{"formula": "CaTl3", "sg": "Pm-3m", "xc": "r2SCAN+rVV10, from the Fermi surface", "mean plasma frequency [eV]": 7.53}
{"formula": "Zr2HI6", "sg": "Amm2", "xc": "r2SCAN, from the Fermi surface", "mean plasma frequency [eV]": 1.61}
{"formula": "NiS", "sg": "P4/nmm", "xc": "r2SCAN+rVV10, from the Fermi surface", "mean plasma frequency [eV]": 4.90}
{"formula": "Rh2BeSi", "sg": "Fm-3m", "xc": "r2SCAN, from the Fermi surface", "mean plasma frequency [eV]": 5.30}
{"formula": "Sr3Au2Te2", "sg": "R-3m", "xc": "r2SCAN, from the Fermi surface", "mean plasma frequency [eV]": 2.51}
{"formula": "YNbCo2Ge2Si2", "sg": "Immm", "xc": "r2SCAN, from the Fermi surface", "mean plasma frequency [eV]": 2.67}
{"formula": "Cs3K4I", "sg": "R-3m", "xc": "r2SCAN, from the Fermi surface", "mean plasma frequency [eV]": 2.43}
{"formula": "Pd3B", "sg": "Pnma", "xc": "r2SCAN, from the Fermi surface", "mean plasma frequency [eV]": 4.42}
{"formula": "ThTc2Al3", "sg": "P6/mmm", "xc": "PBE, from the Fermi surface", "mean plasma frequency [eV]": 4.85}
{"formula": "LiNb2O4", "sg": "Pmma", "xc": "r2SCAN, from the Fermi surface", "mean plasma frequency [eV]": 1.92}
{"formula": "ZrNiGa", "sg": "P-62m", "xc": "r2SCAN+rVV10, from the Fermi surface", "mean plasma frequency [eV]": 2.88}
{"formula": "TiPtSi", "sg": "Pnma", "xc": "r2SCAN, from the Fermi surface", "mean plasma frequency [eV]": 1.10}
{"formula": "BaMgGa", "sg": "P4/nmm", "xc": "r2SCAN, from the Fermi surface", "mean plasma frequency [eV]": 3.24}
{"formula": "triiron nitride", "sg": "C2221", "xc": "r2SCAN, from the Fermi surface", "mean plasma frequency [eV]": 2.40}
{"formula": "Th2Zr3Si4", "sg": "P21/c", "xc": "r2SCAN, from the Fermi surface", "mean plasma frequency [eV]": 2.17}
{"formula": "Hf5AlPb2", "sg": "I4/mcm", "xc": "r2SCAN+rVV10, from the Fermi surface", "mean plasma frequency [eV]": 2.38}
{"formula": "antiperovskite Fe3PtN", "xc": "r2SCAN, from the Fermi surface", "mean plasma frequency [eV]": 4.00}
{"formula": "Na2BaNiSi3", "sg": "Cmcm", "xc": "r2SCAN+rVV10, from the Fermi surface", "mean plasma frequency [eV]": 3.06}
{"formula": "Li5Al6H4", "sg": "R-3m", "xc": "r2SCAN+rVV10, from the Fermi surface", "mean plasma frequency [eV]": 5.78}
{"formula": "BaAuGe", "sg": "P63/mmc", "xc": "r2SCAN+rVV10, from the Fermi surface", "mean plasma frequency [eV]": 4.38}
{"formula": "Sc2PtCd", "sg": "Fm-3m", "xc": "r2SCAN, from the Fermi surface", "mean plasma frequency [eV]": 4.54}
{"formula": "Zr4ONCl4", "sg": "P-3m1", "xc": "r2SCAN, from the Fermi surface", "mean plasma frequency [eV]": 3.60}
{"formula": "KBaPt2P2", "sg": "P-3m1", "xc": "r2SCAN, from the Fermi surface", "mean plasma frequency [eV]": 5.39}
{"formula": "Y2Cu2Cd", "sg": "Cmmm", "xc": "r2SCAN, from the Fermi surface", "mean plasma frequency [eV]": 4.48}
{"formula": "Hf2In3CCl2", "sg": "P-3m1", "xc": "r2SCAN+rVV10, from the Fermi surface", "mean plasma frequency [eV]": 4.96}
{"formula": "Y5Ir3", "sg": "P63/mcm", "xc": "r2SCAN+rVV10, from the Fermi surface", "mean plasma frequency [eV]": 2.14}
{"formula": "CaC2-type LuC2", "sg": "I4/mmm", "xc": "r2SCAN+rVV10, from the Fermi surface", "mean plasma frequency [eV]": 7.40}
{"formula": "CaZn2", "sg": "P6/mmm", "xc": "r2SCAN, from the Fermi surface", "mean plasma frequency [eV]": 6.44}
{"formula": "MgPd2Sn2", "sg": "P-4m2", "xc": "r2SCAN, from the Fermi surface", "mean plasma frequency [eV]": 6.13}
{"formula": "Hf2SeBr5", "sg": "Amm2", "xc": "r2SCAN, from the Fermi surface", "mean plasma frequency [eV]": 2.01}
{"formula": "Ca2Cu2I", "sg": "P63/mmc", "xc": "r2SCAN, from the Fermi surface", "mean plasma frequency [eV]": 3.89}
{"formula": "La2Rh3Cd4O2", "sg": "I4/mmm", "xc": "r2SCAN, from the Fermi surface", "mean plasma frequency [eV]": 2.44}